Simulation summary

Task: estimate the r2SCAN+D3(BJ)-ATM+SOC result for Ce2Cu2In [P4/mbm] (remark: doubtful: the average over energy may be far from the value at the Fermi level itself, and can even change the other way).
Answer: DOS near EF (about ±0.4 eV) 3.228 states/eV per atom